Computed values

With r²SCAN ΔSCF, we obtain for an O atom (neighbours Ga at 1.91 Å (which has 4 O), Zn at 1.93 Å (4 O), Zn at 2.13 Å (4 O), In at 2.18 Å (3 O); 2.52 Å from the defect) at an O vacancy (charge 0; the missing O was bonded to 3 In and 1 Zn; nearest metals In at 1.3 Å, In at 2.1 Å, Zn at 2.2 Å, In at 2.9 Å and Ga at 3.0 Å) in glassy InGaZnO₄ (remark: not checked against measurements; a learned potential made the glass) an O 1s BE shift vs. mean O BE of the defect-free film of 0.29 eV.